First-principles data

AgCoS2 (space group P63/mmc); r2SCAN+rVV10; magnetic moment per atom 0.00 Bohr magnetons per atom
C2FeN2S2 (space group C2/m); r2SCAN+rVV10; formation energy per atom 0.11 eV/atom